Simulation summary

With PBEsol ΔSCF on r2SCAN+rVV10 geometries, we obtain for a C atom (in C8H21N2Si; bonded to 3 H and C, and to Cu of the surface) of reacted SiH2(NHtBu)2 (split into C8H21N2Si (on Cu and O) and OH (with O from the slab, with no bond to the surface)) on bare Cu2O(111) (coverage 0.81 per nm²) (remark: its lab check passed, but had no case like this; another termination may be more stable; the surface is metastable, as it has a lower form; includes a rearrangement of the slab; other products may be lower) a core-level C 1s binding energy (from the vacuum level of the adsorbate-free surface, calibrated to one measured line) of 290.00 eV.
Calculations on the complex formed by H at an interstitial site and Ca incorporated on the Al sublattice in wurtzite AlN in P63mc (net spin 1 μB at charge -1 and 0 μB at charge -2) with DFT-r2SCAN (remark: one charge is never the lowest (negative U); the pair isn't bound at some charges; this method missed its lab check) yield a transition level above valence band (-1/-2) of 2.32 eV and a transition level below conduction band (-1/-2) of 2.58 eV.
With r2SCAN ΔSCF on r2SCAN+rVV10 geometries, we obtain for a C atom (in CH3; bonded to 3 H, and to 3 Cu of the surface) of the adsorbed product of the step NMe2* → NMe* + CH3* (earlier: NMe2 is adsorbed alone) on adsorbate-free Cu (111) facet (coverage 1.14 per nm²) (remark: its lab check passed, but had no case like this; the product may have lower forms) a core-level C 1s binding energy (from the Fermi level, calibrated to one measured line) of 283.68 eV.
With r2SCAN+rVV10//rev-vdW-DF2, we obtain for the reaction CH2C(CH2)NC* → CH2CCH2* + CN* on Ni-terminated δ-Ni2Si(100) (axes b < a < c) precovered with 8.6 SiCl per nm² (1.05 nm² cell) (remark: the same calculation in rev-vdW-DF2 missed its lab check on clean surfaces' barriers; the layer has a lower arrangement that the search missed; the layer rearranges into a higher form than its reference, and a lower one may exist; it binds differently on the clean surface) an energy of the transition state less that on the clean surface, both relative to the gas of 3.73 eV.
With LAK on r2SCAN geometries, we obtain for a Ga atom (bonded to 5 O; 2.66 Å from the defect) at an O vacancy with one H 3.6 Å away (charge -1; as H on metal; the missing O was bonded to 1 In, 2 Ga and 1 Zn; the metals nearest to the vacant site are Ga at 1.3 Å, In at 1.7 Å, Zn at 2.7 Å, Ga at 3.1 Å and Zn at 3.3 Å) in a-In–Ga–Zn–O with cation ratio In:Ga:Zn = 2:1:3 (remark: such values missed their lab check; a learned potential made the glass; metals trap two of the electrons, and in HSE06 such forms are almost never as stable as charge +1) a quadrupole coupling C_Q of ⁷¹Ga of 25.3 MHz.
With harmonic transition-state theory on optB88-vdW//rev-vdW-DF2, we obtain for the reaction IrCp(CO)2* → IrCp(CO)* + CO* on Ir(211) precovered with 1.6 (Cp) per nm² (1.82 nm² cell) (remark: the same calculation in rev-vdW-DF2 missed its lab check on clean surfaces' barriers; may be too fast, as any rise to the separated fragments isn't counted) a log10 of the forward rate constant in s⁻¹ (200 °C) of 12.6, a log10 of the forward rate constant in s⁻¹ (300 °C) of 12.7, a log10 of the forward rate constant in s⁻¹ (400 °C) of 12.7 and a log10 of the reaction probability per collision from the gas (300 °C, if the layer doesn't block it) of 0.0.
Calculations on gaseous IrCl3(OH) (name: trichloro(hydroxo)iridium) with binary-encounter-Bethe (BEB) theory on G0W0 levels//ωB97X-D3(BJ) (remark: not checked against measurements) yield a total electron-impact ionization cross section at 100 eV of 17.3 Å², a total electron-impact ionization cross section at 200 eV of 13.8 Å², a total electron-impact ionization cross section at 500 eV of 8.11 Å² and a total electron-impact ionization cross section at 1000 eV of 4.92 Å².
Calculations on Al(C2H5)3Cl* dissociation to Al(C2H5)2Cl* + C2H5* on Ni2Al3(10-11)-Al with harmonic transition-state theory on optB88-vdW//rev-vdW-DF2 (remark: the same calculation in rev-vdW-DF2 missed its lab check on barriers) yield a log10 of the forward rate constant in s⁻¹ (200 °C) of 9.2, a log10 of the forward rate constant in s⁻¹ (300 °C) of 9.8, a log10 of the forward rate constant in s⁻¹ (400 °C) of 10.3 and a log10 of the backward rate constant in s⁻¹ (300 °C, per site at unit coverages) of 2.4.